Calculated properties

Crystal; System; Functional; Remark; Result
W(110) (clean surface); "reaction Mo(CO)6 → Mo(CO)5* + CO* at a full inhibitor layer of ethanethiol (bound by EtSH → C2H5S* + ½ H2; 6.1 per nm²), 1.48 nm² supercell"; optB88-vdW//r²SCAN+rVV10; "not checked against measurements; the inhibitors move aside, over an unknown barrier"; "transition-state energy (relative to the separated reactants) 2.25 eV; activation barrier (from the adsorbed state) 2.70 eV; shift of the transition-state energy by the inhibitor (inhibited less uninhibited surface, each at its best site) 6.75 eV; reaction energy (from the separated reactants to the adsorbed products) 0.16 eV"
amorphous Si3N4 with 4.3×10¹⁴ cm⁻² NH2 and 4.3×10¹⁴ cm⁻² NH; "reaction N-H* + HfI4 → N-HfI3* + HI at a full inhibitor layer of acetylacetone (enol) (bound by Hacac + NH2* → C5H7O2* + NH3; 3.4 per nm²), less one molecule per cell,, 1.16 nm² supercell"; ωB97M-V//r²SCAN+rVV10; "not checked against measurements; from a constrained structure, not a true saddle; its edge-sharing tetrahedra may be unusually reactive; one patch of a glass that a learned potential made; the slab has a lower form"; "transition-state energy (relative to the separated reactants) 1.01 eV; activation barrier (from the adsorbed state) 2.75 eV; shift of the transition-state energy by the inhibitor (inhibited less uninhibited surface, each at its best site) 2.54 eV"
a-HfO2 with an OH site density of 6.7 sites/nm²; "reaction O-H* + Ru(EtCp)2 → O-Ru(EtCp)* + EtCpH (Ru(EtCp)2 = bis(ethylcyclopentadienyl)ruthenium) at a full inhibitor layer of (dimethylamino)trimethylsilane (bound by SiMe3(NMe2) + H* → SiC3H9* + C2H7N; 2.5 per nm²), 1.19 nm² supercell"; optB88-vdW//r²SCAN+rVV10; "not checked against measurements; an unconfirmed saddle; one patch of a glass that a learned potential made"; "transition-state energy (relative to the separated reactants) 1.94 eV; activation barrier (from the adsorbed state) 3.10 eV; shift of the transition-state energy by the inhibitor (inhibited less uninhibited surface, each at its best site) 1.54 eV"
Ru(0001) (clean surface); "reaction Ru(EtCp)(dmpd) → C14H19Ru* + H* (by C-H scission; Ru(EtCp)(dmpd) = (2,4-dimethylpentadienyl)(ethylcyclopentadienyl)ruthenium) at a full inhibitor layer of butanal (bound by butanal → C4H7O* + ½ H2; 3.8 per nm²), 1.57 nm² supercell"; optB88-vdW//r²SCAN+rVV10; not checked against measurements; "transition-state energy (relative to the separated reactants) 0.58 eV; activation barrier (from the adsorbed state) 1.43 eV; shift of the transition-state energy by the inhibitor (inhibited less uninhibited surface, each at its best site) 1.62 eV; reaction energy (from the separated reactants to the adsorbed products) 0.40 eV"
bare TiN(100); "reaction [C5H7O2]* + Ru(chd)(CO)3 → [C5H7O2]Ru(chd)(CO)2* + CO (Ru(chd)(CO)3 = tricarbonyl(1,3-cyclohexadiene)ruthenium) at a full inhibitor layer of acetylacetone (enol) (bound by Hacac → C5H7O2* + ½ H2; 3.4 per nm²), less one molecule per cell,, 1.78 nm² cell"; optB88-vdW//r²SCAN+rVV10; "not checked against measurements; from a constrained structure, not a true saddle"; transition-state energy (relative to the separated reactants) 1.85 eV
amorphous Al2O3 with 7.2 OH per nm²; "reaction O-[C4H12NSi]* + MoCp2H2 → O-MoH(C5H5)2* + [C4H12NSi]H (MoCp2H2 = bis(cyclopentadienyl)dihydridomolybdenum) at a full inhibitor layer of bis(dimethylamino)dimethylsilane (bound by SiMe2(NMe2)2 + H* → SiC4H12N* + C2H7N; 1.8 per nm²), 1.11 nm² cell"; HSE06-D3(BJ)//r²SCAN+rVV10; "not checked against measurements; from a constrained structure, not a true saddle; one patch of a glass that a learned potential made; the slab has a lower form; the true top may be higher"; "transition-state energy (relative to the separated reactants) 2.34 eV; activation barrier (from the adsorbed state) 2.98 eV"
a-SiO2 with an OH site density of 4.1 sites/nm²; "reaction O-[C5H13O2Si]* + MoF6 → O-MoF5* + [C5H13O2Si]F at a full inhibitor layer of trimethoxy(propyl)silane (bound by Si(nPr)(OMe)3 + H* → SiC5H13O2* + CH4O; 2.8 per nm²), less one molecule per cell,, 1.45 nm² supercell"; optB88-vdW//r²SCAN+rVV10; "not checked against measurements; from a constrained structure, not a true saddle; one patch of a glass that a learned potential made; the slab has a lower form"; "transition-state energy (relative to the separated reactants) 1.19 eV; activation barrier (from the adsorbed state) 1.89 eV"
a-SiCN:H with 39 at.% H (modeled as Si36N22C28H54); reaction Si-C + H2O → Si-OH + H-C of one molecule with one Si-C bond, one representative site, d(Si–C) = 1.9 Å, attacked Si bound to 1 N + 3 C, leaving C to 1 H + 3 Si, ∠Si–C–X = 104°, 110°, 121°; PBE0-D3(BJ) on r²SCAN+rVV10 geometries; "barely checked against measurements; the glass is a bond-switching model; probably about 0.2 eV too low, to judge by coupled cluster on molecules"; "transition-state energy (relative to the free gas and the empty glass) 2.22 eV; activation barrier (from the molecule's lowest state beside the bond) 2.16 eV"
hydroxylated m-ZrO2(-111) with 4.5 bridging OH/nm²; "reaction O-H* + Ru(EtCp)2 → O-Ru(EtCp)* + EtCpH (Ru(EtCp)2 = bis(ethylcyclopentadienyl)ruthenium) at a full inhibitor layer of butanal (bound by butanal + H* → C4H9O*; 3.0 per nm²), 1.33 nm² supercell"; ωB97M-V//r²SCAN+rVV10; "not checked against measurements; from a constrained structure, not a true saddle"; "transition-state energy (relative to the separated reactants) 3.44 eV; activation barrier (from the adsorbed state) 4.30 eV; shift of the transition-state energy by the inhibitor (inhibited less uninhibited surface, each at its best site) 2.43 eV"
amorphous organosilicate dielectric (SiCOH) averaging 0.33 methyl groups per silicon atom (simulated as Si30C10O55H30); reaction Si-CH3 + H2O → Si-OH + CH4 of one molecule with one Si-CH3 bond, scission of one 1.83 Å bond chosen for its low-energy product, with 3 O and 1 C around the attacked silicon and 3 H and 1 Si around the leaving carbon, whose other bonds lie 109°, 112° and 113° from it; rev-vdW-DF2 on r²SCAN+rVV10 geometries; "barely checked against measurements; the glass is a bond-switching model; probably about 0.2 eV too low, to judge by coupled cluster on molecules"; "transition-state energy (relative to the free gas and the empty glass) 1.46 eV; activation barrier (from the molecule's lowest state beside the bond) 1.49 eV"
Cu(111) (clean surface); "reaction Hf(NMe2)4 → C8H23HfN4* + H* (by C-H scission; Hf(NMe2)4 = tetrakis(dimethylamido)hafnium) at a full inhibitor layer of CF3COOH (bound by CF3COOH → C2O2F3* + ½ H2; 6.1 per nm²), 1.48 nm² supercell"; rev-vdW-DF2//r²SCAN+rVV10; "not checked against measurements; a higher saddle may lie on the way; a surface atom is drawn up, over an unknown barrier; an unconfirmed saddle; the inhibitors move aside, over an unknown barrier"; transition-state energy (relative to the separated reactants) 2.34 eV
amorphous Si2N2O; reaction Si-O + H2O → Si-OH + H-O of one molecule with one Si-O bond, at one 1.67 Å bond picked for a low product, with the attacked Si bonded to 2 O and 2 N, and the leaving O to 2 Si at an angle of 89° to the bond; r²SCAN on r²SCAN+rVV10 geometries; "barely checked against measurements; a learned potential made the glass; probably about 0.2 eV too low, to judge by coupled cluster on molecules; the highest of 2 saddles"; "transition-state energy (relative to the free gas and the empty glass) 1.60 eV; activation barrier (from the molecule's lowest state beside the bond) 1.30 eV"
organosilicate glass (SiCOH) with two methyl groups to three Si (modelled as Si27C18O45H54); reaction Si-CH3 + H2S → Si-SH + CH4 of one molecule with one Si-CH3 bond, at one 1.83 Å bond picked for a low transition state, with the attacked Si bonded to 3 O and 1 C, and the leaving C to 3 H and 1 Si at angles of 111°, 111° and 111° to the bond; r²SCAN on r²SCAN+rVV10 geometries; "barely checked against measurements; the glass is a bond-switching model; probably about 0.2 eV too low, to judge by coupled cluster on molecules"; "transition-state energy (relative to the free gas and the empty glass) 2.27 eV; activation barrier (from the molecule's lowest state beside the bond) 2.18 eV"
Mo(110) (clean surface); "reaction [C4H9O3P]H* + MoCl5 → [C4H9O3P]MoCl4* + HCl at a full inhibitor layer of butylphosphonic acid (bound by BuPO3H2 → PC4H10O3* + ½ H2; 5.9 per nm²), less one molecule per cell,, 1.54 nm² supercell"; r²SCAN+rVV10; "not checked against measurements; from a constrained structure, not a true saddle; the reference layer relaxed to a lower form"; transition-state energy (relative to the separated reactants) 0.19 eV
Cu2O(100) with 5.6 bridging OH/nm² (model of native copper oxide); reaction O-H* + HfI4 → O-HfI3* + HI, 1.43 nm² supercell; HSE06-D3(BJ)//r²SCAN+rVV10; r2SCAN+rVV10 missed its lab check on barriers; transition-state energy (relative to the separated reactants) -0.97 eV
Pt(111) (clean surface); reaction HfCp2Me2 → Hf(C5H5)2Me* + Me* (HfCp2Me2 = bis(cyclopentadienyl)dimethylhafnium), 1.07 nm² supercell; r²SCAN+rVV10; "this method missed its lab check on barriers; a lower path may exist; its electronic state is in doubt"; transition-state energy (relative to the separated reactants) -1.96 eV